DFT results

formula & symmetry & system & functional & remark & surface formation energy [J/m²] \\
\hline
ordered BeIn0.5Ga1.5SnAs4(10-1) & P2, monoclinic & - & r²SCAN & - & 0.74 \\
ScV2MoC3H(10-2) & C2/m, monoclinic & - & r²SCAN & - & 1.66 \\
Pd7Au2O10 & I41 & (130) surface & r²SCAN & - & 1.27 \\
Be10O7N2 & P3m1 & (11-20) surface & r²SCAN & - & 1.64 \\
Zn2CdGe3As2P4(110) & I-42d, tetragonal & - & r²SCAN & - & 0.75 \\
Mg2YLa2(105) & I4/mmm, tetragonal & - & r²SCAN & - & 0.86 \\
Ga2MgGeN4(110) & I-4, tetragonal & - & r²SCAN & may be polar & 2.19 \\
SnGa2BaO6(10-1) & C2/m, monoclinic & - & r²SCAN & - & 0.86 \\